compound; symmetry; case; functional; remark; fraction of the ballistic conductance carried by undercoordinated atoms [%]
ruthenium monosilicide (RuSi); Pm-3m; freestanding NW (wire axis ∥ [110], D = 0.78 nm), longitudinal transport at 300 K, one 16-atom Ru8Si8 unit per period, from projections onto atom-centered spheres; r2SCAN; magnetic here, unlike the bulk, perhaps spuriously; 98.0